## Ag2SrBaPAs [Imm2]
HISS results
hole eff. mass (directional harmonic avg.): 0.129 m_e
energy relative to the composition-weighted average of Sr2Ag2PAs and Ba2Ag2PAs in their P-6m2 forms: 9.404 meV atom⁻¹

## TlRbGeCl5Br [Imm2]
MVS results
hole eff. mass (directional harmonic avg.): 1.378 m_e